h-BN [P6$_{3}$/mmc], pair made of a substitutional Al impurity at the B site and antisite N on the B sublattice, at the measured lattice, charge +1, spin 1/2, about C1 symmetry, nucleus: B with 3 N at 1.43 to 1.48 Å, 2.47 Å from the atom with the most spin by DD-PBE0 on HSE06 geometries => isotropic ¹¹B hyperfine coupling a -3.52 MHz, axial ¹¹B hyperfine coupling b (A∥ = a + 2b) 0.84 MHz, quadrupole coupling eQVzz/h of ¹¹B 3.47 MHz, net spin on the atom (in its Voronoi cell) 0.009 electrons